Simulation summary

Task: estimate the HSE06+D3(BJ) result for Ti2Pt3S5Se5 [P3m1, trigonal] (remark: doubtful: the average over energy may be far from the value at the Fermi level itself, and can even change the other way).
Answer: average DOS within approximately ±0.4 eV of the Fermi level 0.137 states/eV per atom

Task: estimate the OFR2 result for Pt7Ni5 [P2/m, monoclinic].
Answer: average DOS within approximately ±0.4 eV of the Fermi level 1.383 states/eV per atom, spin polarisation of the electronic states near the Fermi level -38.98 % and largest local spin magnetic moment μ_spin 0.796 μB

Task: estimate the r2SCAN result for a neutral Ag-on-Cu antisite (Ag_Cu) (next to 2 Ag, 6 Cu and 4 Pd) in Pd2AgCu5 [I4/mmm, tetragonal] (supercell of 32 atoms).
Answer: average DOS within approximately ±0.4 eV of the Fermi level 0.310 states/eV per atom

Task: estimate the PBEsol result for Fe on the Cu site (Fe_Cu) in Hf4PdCu [Cmmm, orthorhombic] (1 of 6 replaced).
Answer: average DOS within approximately ±0.4 eV of the Fermi level 0.685 states/eV per atom